DFT results

r2SCAN predicts that interstitial H in a TiN(111)/a-HfO2/TiN(111) stack with an excess of 5.2 O per nm² (interface 1, 0.9 Å from the electrode's surface plane, 8.6×10¹³ /cm²) (remark: one site in one model; includes a wider rearrangement of the stack; not checked against measurements) has a formation energy at the electrode's Fermi level (against H2 molecules) of -0.68 eV. r2SCAN gives Al replacing Si in the Ru(0001) / a-SiO2 / Ru(0001) stack with 1.1 O atoms per nm² in excess (within the amorphous SiO2 layer, d = 8.4 Å from the electrode's outermost plane, interface 1, 4 O neighbours, 10.5×10¹³ cm^-2) (remark: one site in one model; a lone defect's would differ; not checked against measurements) a formation energy at the electrode's Fermi level (against fcc Al and Si) of 0.70 eV. r2SCAN predicts that Si replacing Al in the W(110) / a-Al2O3 / W(110) stack with 6.2 O atoms per nm² in excess (within the amorphous Al2O3 layer, d = 3.1 Å from the electrode's outermost plane, interface 1, 4 O neighbours, 8.8×10¹³ cm^-2) (remark: one site in one model; not checked against measurements) has a formation energy at the electrode's Fermi level (against Si and fcc Al) of 1.34 eV. LAK predicts that Al at Hf's lattice site in an m-HfO2(010) stack between Mo(110) electrodes (N = 9.4×10¹³ cm⁻², 2.9 Å from the electrode's outermost plane at interface 1, site with 1 Mo and 5 O bonds) (remark: one site in one model; includes another atom's leaving its site; not checked against measurements) has a formation energy at the electrode's Fermi level (against fcc Al and hcp Hf) of 1.22 eV. PBEsol gives N_O in the Ti3AlC(001)/a-HfO2/Ti3AlC(001) stack (N = 7.2×10¹³ cm⁻², 1.6 Å from the electrode's outermost plane at interface 1, site with 1 Al and 2 Hf bonds) (remark: one site in one model; not checked against measurements) a formation energy at the electrode's Fermi level (against N2 molecules and O2 molecules) of 2.75 eV. LAK gives Al on W's site in a stack of orthorhombic Hf0.5Zr0.5O2 between W(001) electrodes with 6.0 more O per nm² (electrode termination layer at interface 1, bonded to 2 O and 6 W atoms, sheet density 7.5×10¹³/cm²) (remark: one site in one model; far spins add noise; not checked against measurements) a formation energy at the electrode's Fermi level (against fcc Al and bcc W) of -1.29 eV. HSE06 gives an N vacancy in a stack of amorphous Ta2O5 between TiN(001) electrodes with 5.2 more O per nm² (4.3 Å inside the electrode from interface 1, at a site bonded to 6 Ti, 8.6×10¹³ per cm²) (remark: one site in one model; not checked against measurements) a formation energy at the electrode's Fermi level (against N2 molecules) of 2.80 eV. HSE06 predicts that an O vacancy in a stack of orthorhombic Hf0.5Zr0.5O2 between TiN(111) electrodes (N = 6.3×10¹³ cm⁻², 1.1 Å from the electrode's outermost plane at interface 1, site with 3 Ti and 1 Zr bonds) (remark: one site in one model; run without spin; not checked against measurements) has a formation energy at the electrode's Fermi level (against O2 molecules) of 5.52 eV, a scavenging energy to move this site's O into the electrode (negative if favourable) (between the electrode's inner atoms) of 6.80 eV, a scavenging energy to move this site's O into the electrode (negative if favourable) (in a vacancy of N that the electrode already has) of 1.14 eV and an energy to move this site's O to the nearer interface (negative if favourable) of 0.06 eV. LAK predicts that an O vacancy in a stack of amorphous Al2O3 sandwiched between Mo(110) electrodes, with an excess of 6.2 O per nm² (within the amorphous Al2O3 layer, d = 3.7 Å from the electrode's outermost plane, interface 1, 3 Al neighbours, 8.9×10¹³ cm^-2) (remark: one site in one model; includes a wider rearrangement of the stack; not checked against measurements) has a formation energy at the electrode's Fermi level (against O2 molecules) of 7.03 eV, a scavenging energy to move this site's O into the electrode (negative if favourable) (between the electrode's inner atoms) of 6.00 eV and an energy to move this site's O to the nearer interface (negative if favourable) of 2.37 eV. HSE06 predicts that an O vacancy in a stack of monoclinic ZrO2(010) sandwiched between TiN(001) electrodes (N = 9.2×10¹³ cm⁻², 2.0 Å from the electrode's outermost plane at interface 2, site with 1 Ti and 2 Zr bonds) (remark: one site in one model; includes a wider rearrangement of the stack; not checked against measurements) has a formation energy at the electrode's Fermi level (against O2 molecules) of 5.55 eV, a scavenging energy to move this site's O into the electrode (negative if favourable) (on an inner site of the electrode's N in its middle plane, which is pushed towards the interface or into it) of 7.15 eV, a scavenging energy to move this site's O into the electrode (negative if favourable) (in a vacancy of N that the electrode already has) of 1.57 eV and an energy to move this site's O to the nearer interface (negative if favourable) of 0.23 eV. r2SCAN predicts that interstitial H in a stack of amorphous HfO2 and amorphous SiO2 between TiN(001) electrodes with 1.7 more O per nm² (10.4 Å from the electrode's outer plane at interface 2 (with the amorphous SiO2) and 0.5 Å from the boundary between the oxides, in the amorphous SiO2, 8.6×10¹³ per cm²) (remark: one site in one model; includes a wider rearrangement of the stack; only one void was searched; not checked against measurements) has a formation energy at the electrode's Fermi level (against H2 molecules) of 0.35 eV. r2SCAN gives oxygen vacancy in TiN(001)/a-SiO2/TiN(001) stack with 1.7 extra O atoms per nm² (within the amorphous SiO2 layer, d = 10.1 Å from the electrode's outermost plane, interface 1, 2 Si neighbours, 8.6×10¹³ cm^-2) (remark: one site in one model; not checked against measurements) a formation energy at the electrode's Fermi level (against O2 molecules) of 6.15 eV, a scavenging energy to move this site's O into the electrode (negative if favourable) (on an inner site of the electrode's N, which is pushed towards the interface or into it) of 4.26 eV, a scavenging energy to move this site's O into the electrode (negative if favourable) (in a vacancy of N that the electrode already has) of 1.45 eV and an energy to move this site's O to the nearer interface (negative if favourable) of 2.19 eV. r2SCAN predicts that an O vacancy in a stack of amorphous SiO2 sandwiched between W(110) electrodes, with an excess of 1.8 O per nm² (within the amorphous SiO2 layer, d = 5.7 Å from the electrode's outermost plane, interface 1, 2 Si neighbours, 8.8×10¹³ cm^-2) (remark: one site in one model; not checked against measurements) has a formation energy at the electrode's Fermi level (against O2 molecules) of 5.39 eV, a scavenging energy to move this site's O into the electrode (negative if favourable) (between the electrode's inner atoms) of 5.80 eV and an energy to move this site's O to the nearer interface (negative if favourable) of 1.15 eV. HSE06 gives F on the O site of an amorphous HfO2 film stacked between Pt(111) electrodes (within the amorphous HfO2 layer, d = 9.0 Å from the electrode's outermost plane, interface 1, 4 Hf neighbours, 9.9×10¹³ cm^-2) (remark: one site in one model; includes a wider rearrangement of the stack; run without spin; not checked against measurements) a formation energy at the electrode's Fermi level (against F2 molecules and O2 molecules) of -1.02 eV. PBEsol gives interstitial O in a stack of amorphous HfO2 between W(110) electrodes (3.4 Å inside the electrode from interface 1, 8.8×10¹³ per cm²) (remark: one site in one model; includes a wider rearrangement of the stack; not checked against measurements) a formation energy at the electrode's Fermi level (against O2 molecules) of -0.09 eV. r2SCAN predicts that Al on the Hf site of an amorphous HfO2 film stacked between Ru(0001) electrodes (N = 10.5×10¹³ cm⁻², 2.6 Å from the electrode's outermost plane at interface 1, site with 5 O and 3 Ru bonds) (remark: one site in one model; includes another atom's leaving its site; includes a wider rearrangement of the stack; not checked against measurements) has a formation energy at the electrode's Fermi level (against fcc Al and hcp Hf) of 1.44 eV. r2SCAN predicts that N-for-O substitution in a monoclinic HfO2(001) stack with TaC(001) electrodes on both sides (within the monoclinic HfO2 layer, d = 9.1 Å from the electrode's outermost plane, interface 1, 3 Hf neighbours, 7.5×10¹³ cm^-2) (remark: one site in one model; not checked against measurements) has a formation energy at the electrode's Fermi level (against N2 molecules and O2 molecules) of 2.97 eV. HSE06 gives interstitial oxygen in a monoclinic HfO2(001) stack between TaN(001) electrodes (interface 1, 1.9 Å from the electrode's surface plane, 7.5×10¹³ /cm²) (remark: one site in one model; the defect moves or rebonds away from this site; not checked against measurements) a formation energy at the electrode's Fermi level (against O2 molecules) of -6.12 eV. LAK gives Mg replacing Si in the Mo(110) / a-SiO2 / Mo(110) stack with 1.8 O atoms per nm² in excess (within the amorphous SiO2 layer, d = 3.2 Å from the electrode's outermost plane, interface 1, 4 O neighbours, 8.9×10¹³ cm^-2) (remark: one site in one model; includes another atom's leaving its site; includes a wider rearrangement of the stack; not checked against measurements) a formation energy at the electrode's Fermi level (against hcp Mg and Si) of -2.33 eV.